Calculated properties

| Compound | Symmetry | Functional | Remark | Formation energy per atom [eV/atom] |
|---|---|---|---|---|
| tetragonal PbGeSe$_{2}$ | P4mm | rVV10 | - | -0.22 |
| monoclinic ordered Sn$_{0.5}$Si$_{2.5}$Ge$_{2}$C | Pm | LAK | doubtful: it includes the strain energy of another functional's geometry | 0.42 |